Task: estimate the r2SCAN+rVV10 result for the reaction O-H* + O-Si(OH)3* → (O)2Si(OH)2* + H2O (condensation; following O-H* + SiCl4 → O-SiCl3* + HCl and then O-SiCl3* + H2O → O-SiCl2(OH)* + HCl and then O-SiCl2(OH)* + H2O → O-SiCl(OH)2* + HCl and then O-SiCl(OH)2* + H2O → O-Si(OH)3* + HCl; the grafted Si is bonded to one O of the surface) on hydroxylated α-Al2O3(0001), with 15.3 bridging OH per nm² (in-plane supercell area of 1.37 nm²).
Answer: Si–O interatomic distance for the new bond in the product structure 1.60 Å

Q: What does r2SCAN+rVV10 give for the reaction O-H* + Si2Cl6 → O-Si(SiCl3)Cl2* + HCl (first ligand exchange; SiCl3 = trichlorosilyl) on hydroxylated TiO2 (anatase) (001), 4.7 terminal OH/nm^2 (A = 1.28 nm² per surface cell) (remark: other bonds change too)?
A: The interatomic distance of the newly created Si-O bond in the reaction product is 1.64 Å.

Q: What does r2SCAN+rVV10 give for the etch step (*N)2(*NH)Si(OH) + H2O(g) + H2O(g) → (*N)(*NH)Si(OH)2 + *NH + H2O(g) (H2O breaking the Si-N back bond (to *N), with a second H2O as the proton's relay) on β-Si3N4(0001) with surface group densities of 6.0 nm⁻² for OH and 6.0 nm⁻² for NH (simulation cell of 1.50 nm²) (remark: the surface is metastable, as it has a lower form)?
A: The interatomic distance between the newly bonded Si and O atoms in the product is 1.66 Å and the interatomic distance between the newly bonded N and H atoms in the product is 1.01 Å.

Q: What does r2SCAN+rVV10 give for the etch step (*O)3SiF + H2O(g) → (*O)2SiF(OH) + *OH (H2O breaking the Si-O back bond) on α-SiO2 (quartz) (10-10) with 7.6 vicinal Si–OH per nm² (simulation cell of 1.31 nm²)?
A: The interatomic distance between the newly bonded Si and O atoms in the product is 1.62 Å and the interatomic distance between the newly bonded O and H atoms in the product is 0.97 Å.